Computed values

Compound, Symmetry, Case, Theory, Remark, Result
"I4/mmm TiAl3(112) on a Pnma YAlO3(100) substrate, fit 2", -, -, r2SCAN+rVV10 with HSE06 band edges, this method failed a lab check: a barrier's change between two metals on one substrate, electron barrier 2.82 eV; hole barrier 4.53 eV
P4mm BaTiO3(100) covered by R-3m LaCuO2(01-12), -, -, r2SCAN+rVV10, -, work of separation 1.68 J/m²; shortest distance across 1.85 Å; interface dipole -0.814 eV
Imm2 Cu2GeTe3(010) on a F-43m GaAs(100) substrate, -, -, r2SCAN+rVV10 with HSE06 band edges, this method failed a lab check: a barrier's change between two metals on one substrate, electron barrier 0.767 eV; hole barrier 0.539 eV
I-42d CuInSe2(101) covered by Cmcm TlI(010), -, -, r2SCAN+rVV10, -, work of separation 0.300 J/m²; shortest distance across 2.66 Å; interface dipole -0.891 eV
Fd-3m C(111) on Fd-3m Si(111), -, -, r2SCAN+rVV10, -, shortest distance across 1.95 Å
P63/mmc Hf(0001) on a F-43m InP(111)B substrate, -, -, r2SCAN+rVV10 with HSE06 band edges, this method failed a lab check: a barrier's change between two metals on one substrate, electron barrier 0.269 eV; hole barrier 1.11 eV
P-3m1 CaCd2P2(0001) on top of P42/nmc HfO2(101), -, -, r2SCAN+rVV10 with HSE06 band edges, -, valence offset (film less substrate) 4.78 eV; conduction offset (film less substrate) 0.0908 eV
Zn3SeS2, Cc, (010) surface, r²SCAN, -, ionization potential 6.20 eV
Ia-3 Gd2O3(110) covered by Fm-3m TiN(100), -, -, r2SCAN+rVV10, this method failed a lab check: work of separation, work of separation 1.23 J/m²
Ra3Lu4O9, "R-3m, no. 166", -, r²SCAN, -, shear modulus 62 GPa; Young's modulus 158 GPa
P4/mcc TaTe4(100) covered by Fm-3m Ag(110), -, -, r2SCAN+rVV10, -, work of separation 1.02 J/m²; shortest distance across 2.64 Å; contact potential -0.631 eV
Cmc21 Ag5SbS4(010) covered by Pm-3m NiAl(110), -, -, r2SCAN+rVV10, -, shortest distance across 2.25 Å; interface dipole -0.825 eV
Ni(001) on AlF3(11−20) (rhombohedral trifluoride structure), -, -, r2SCAN+rVV10 with HSE06 band edges, -, electron barrier 3.00 eV
Cmcm Gd3NbO7(010) on Fm-3m MgS(100), -, -, r2SCAN+rVV10, -, work of separation 0.827 J/m²; shortest distance across 1.86 Å; interface dipole 0.678 eV
"InAs1−xPx (x = 0.625)/InxAl1−xP (x = 0.8125) heterojunction, strained to InP (001)", -, -, HSE06 + SOC, -, electron barrier from the first layer into the second 0.428 eV; hole barrier from the first layer into the second 0.292 eV; calculated first layer's gap 0.956 eV; calculated second layer's gap 1.68 eV
La2Ni16Ga, R3m, (11-23) surface, r²SCAN, -, surface energy 1.85 J/m²
P4/nmm ZrS(001) on a Fm-3m BaS(100) substrate, -, -, r2SCAN+rVV10 with HSE06 band edges, this method failed a lab check: a barrier's change between two metals on one substrate, electron barrier 0.769 eV; hole barrier 2.30 eV
Fdd2 Au2O3(010) covered by Pm-3m RbCaF3(110), -, -, r2SCAN+rVV10, -, work of separation 1.53 J/m²; shortest distance across 2.03 Å; interface dipole -0.899 eV
ZnTi4N3, "P63/mmc, no. 194", -, r²SCAN, -, volume 11.2 Å³ per atom
Pmc21 AlInN2(010) [wurtzite (10-10)] on P2/c InTaO4(010), -, -, r2SCAN+rVV10 with HSE06 band edges, -, valence offset (film less substrate) 2.21 eV; conduction offset (film less substrate) -0.631 eV
SrHf0.5Ti0.5O3/BiScO3 on SrHf0.5Ti0.5O3(001), -, -, a dielectric-dependent hybrid + SOC, -, hole barrier from the first layer into the second -1.03 eV; calculated first layer's gap 4.73 eV; calculated second layer's gap 3.52 eV
F-43m BeS(111)B covered by P21/m V2O5(001), -, -, r2SCAN+rVV10, -, work of separation 0.639 J/m²; shortest distance across 1.56 Å; interface dipole 0.857 eV
Fm-3m Au(111) on an I-42d AgGaTe2(101) substrate, -, -, r2SCAN+rVV10 with HSE06 band edges, this method failed a lab check: a barrier's change between two metals on one substrate, electron barrier 0.583 eV; hole barrier 0.476 eV
Pm-3m SrTiO3(100) covered by Pnma CuSbS2(001), -, -, r2SCAN+rVV10, -, work of separation 0.579 J/m²; shortest distance across 1.94 Å; interface dipole 1.63 eV
P63/mmc SrIn2P2(0001) on top of P-6m2 InSe(0001), -, -, r2SCAN+rVV10 with HSE06 band edges, -, valence offset (film less substrate) 0.968 eV; conduction offset (film less substrate) 0.869 eV
"GaAs/In0.1875Al0.8125P0.9375Sb0.0625 heterojunction, strained to GaAs (001)", -, -, HSE06 + SOC, -, electron barrier from the first layer into the second -0.103 eV; hole barrier from the first layer into the second 0.579 eV; calculated first layer's gap 1.30 eV; calculated second layer's gap 1.78 eV
CaI2·2H2O, C2/m, -, r2SCAN+rVV10, -, bulk modulus 15 GPa
P4mm BaTiO3(100) covered by Pmna PdP2O6(210), -, -, r2SCAN+rVV10, -, work of separation 0.769 J/m²; shortest distance across 2.00 Å; interface dipole 0.727 eV
P3121 GeO2(10-11) on top of R-3c GaF3(10-14), -, -, r2SCAN+rVV10 with HSE06 band edges, -, valence offset (film less substrate) 2.53 eV; conduction offset (film less substrate) 0.199 eV
Mo(110) on LiNbO3(11−20) (lithium niobate structure), -, -, r2SCAN+rVV10, -, spacing 1.42 Å
P63/mmc MgMoN2(10-12) on I4mm BaSrTi2O6(110) [perovskite (100)], -, -, r2SCAN+rVV10, -, work of separation 2.11 J/m²; shortest distance across 2.02 Å; interface dipole 0.657 eV
P63/mmc MoSe2(0001) covered by Pm-3m LuMg(111), -, -, r2SCAN+rVV10, this method failed a lab check: work of separation, work of separation 1.24 J/m²